Simulation summary

formula; space group; system; method; remark; result
orthorhombic BaAuGa2Sn; Imm2; -; r2SCAN meta-GGA; -; DOS at the Fermi level 0.35 per eV per atom
Sc4Hf2Zr; Immm; -; r2SCAN meta-GGA; -; "resistivity × MFP, worst axis 45.3 ×10⁻¹⁶ Ω m²; transport spin polarisation 6 %"
orthorhombic Y2BiSbO8; Cmmm; -; r2SCAN meta-GGA; -; "shortest Sb–O bond length 1.95 Å; shortest Bi–O bond length 2.03 Å; shortest Y–O bond length 2.22 Å"
tetragonal ZrTi2InB; P4/mmm; -; r2SCAN meta-GGA; -; "ε_2^inter(3 eV) 18; ε_2^inter(5 eV) 13"
trigonal HfRh3Ga2; P-3m1; -; r2SCAN meta-GGA; -; "shortest Rh–Ga bond length 2.53 Å; shortest Hf–Rh bond length 2.69 Å"
C20H12ClFO2S; P-1; -; r²SCAN+rVV10; -; enthalpy of formation -0.10 eV/atom
trigonal Rb3Sc(PO4)2; P-3m1; -; r2SCAN meta-GGA; -; "in-plane (ab) electron effective mass 1.3 mₑ; electron effective mass along [001] 13 mₑ"
Sr3W2O9; C2/c; -; r²SCAN + spin-orbit coupling; -; "VB spin splitting 0.00 meV; valence-band spin-splitting coefficient α 0.00 eV Å; energy separation of the spin-split conduction bands 0.00 meV; linear spin-splitting coefficient of the conduction band 0.00 eV Å"
C9H18Cl2N6OS; P-1; -; r²SCAN+rVV10; -; "abs(C_Q) for S 33.6 MHz; max. NQR freq. (S) 19.3 MHz"
monoclinic GaV2O6; Cm; -; r²SCAN+U; -; "m_e* (DOS) 4.3 mₑ; 300 K effective density of conduction-band states N_C 2.3e+20 per cm³; energy separation to the next conduction band of the same spin 0.54 eV; spin splitting between the conduction band edges 0.10 eV; hole effective mass m_h* 8.4 mₑ; valence band DOS mass 8.8 mₑ"
LiTbSe2; R-3m; -; r2SCAN meta-GGA; 4f levels left out; "E_above_hull 0.0 meV atom⁻¹; density ρ 5.76 g/cm³"
cubic EuPd3; Pm-3m; -; r2SCAN meta-GGA; -; "avg. Bader vol. (Eu) 15.8 Å³; avg. Bader vol. (Pd) 18.6 Å³"
monoclinic Sn4TeSe3; Pm; -; r²SCAN+rVV10; -; "Re(ε) at 633 nm 11; ε_2 at 633 nm 48"
trigonal KTlPuBr6; P-31c; -; r²SCAN+rVV10; -; "Pu spin moment magnitude (with SOC) 3.83 μ_B; spin contribution to the total magnetic moment with SOC 3.86 μB per formula unit"
orthorhombic WCoIr2; Amm2; 193Ir Mössbauer resonance; r2SCAN meta-GGA; -; mean isomer shift δ with respect to metallic iridium 0.85 mm/s
ZrInSb; P4/nmm; -; r²SCAN+rVV10; -; "antimony 5s band centre (filled states only, Fermi level at zero) -9.48 eV; number of electrons in occupied 5p states per Sb atom 3.5; antimony 5p band centre (filled states only, Fermi level at zero) -2.85 eV"